Formula; Symmetry; System; Theory; Remark; Result
Mo2VSe5Te; -; sheet; r2SCAN; -; largest on-site spin moment 0.951 μ_B
RbCl3; P-1; (100) surface, 16.5 Å film; HSE12s; -; calculated E_g 3.71 eV
YZr₄Ru₅; P4/mmm; (110) slab, 6.9 Å thick layer; BEEF-vdW; doubtful: it includes the strain energy of another functional's geometry; surface formation energy 2.14 J m-2
Mg₅Ag₄Cu; P4/mmm; In at the Ag position (8-fold site), substitution level 1/16; r2SCAN; -; "lattice parameter a 3.234 Å; cell length c 16.87 Å; avg. dopant–NN distance (8 neighbors) 2.965 Å; per-atom volume change ΔV/V_0 1.039 %"
ScHf4Zn5; P4/mmm; (110) surface, 4.6 Å film; PET-OMat-S (machine-learned potential); -; surface formation energy 1.52 J m-2
Pd3Ag7; P-1; Zn substituting for Ag (site 3 of 4), 1 in 21; HSE06; doubtful: it includes the strain energy of another functional's geometry; ΔE_sub -0.75 eV
Nb3W5; Im-3m; neutral C interstitial, 32-atom cell; r2SCAN+D3(BJ); -; density of states within about 0.4 eV of the Fermi energy 0.461 states/eV per atom
AgIn₅S₄Se₄; P-42m; Zn at the In position (next to 2 S and 2 Se), substitution level 1/10; r2SCAN+D3(BJ)-ATM; doubtful: the moment doesn't fit the electron count, so bands are partly filled on this k-mesh; "net μ_spin per cell 0.649 μ_B; largest on-site spin moment 0.083 μ_B"